First-principles data

Compound & Space group & System & Functional & Calculated E$_{g}$ [eV] \\
\hline
TaNbP2 & Pmc21 & - & DFT (r2SCAN) & 0.00 \\
Sn$_{3}$GeSi$_{2}$N$_{8}$ & Pm & -1.6% biaxial strain parallel to (010) & PBE+D3(BJ) & 1.24 \\
Co3PdSi4 & R3 & +1.5% uniaxial strain along [0001] & DFT (PBEsol) & 0.00 \\
Ti$_{4}$SeS$_{7}$ & - & two-dimensional (2D) nanosheet & DFT (r2SCAN) & 0.00 \\